[HSE12s] Na3SSe3V (space group R3m, No. 160) (remark: without LO-TO splitting): maximum zone-center phonon frequency (no LO-TO splitting) = 492 cm-1